DFT results

| Formula | System | Theory | Remark | Quadrupole coupling C_Q of ⁷¹Ga [MHz] |
|---|---|---|---|---|
| amorphous ternary oxide containing indium and gallium in a mole ratio of 1 to 1 | Ga atom (bonded to 6 O; 3.33 Å from the defect) at interstitial H (charge +1; as a hydroxyl; nearest metals Ga at 2.4 Å, In at 2.6 Å, In at 2.6 Å, In at 2.7 Å and In at 2.9 Å) | LAK on r2SCAN geometries | such values missed their lab check; a learned potential made the glass | 19.1 |